Computed values

BaRhO6I in P312, no. 149 by r2SCAN meta-GGA → orientationally averaged effective hole mass (harmonic average) 4.106 m₀
V2CrMo2 in I4mm, no. 107 by r²SCAN+rVV10 → D(E) averaged from about 0.4 eV below to about 0.4 eV above EF 0.665 states/eV per atom, alloy formation enthalpy from the I4/mmm parent compounds V2Cr3 and V2Mo3 27.20 meV/atom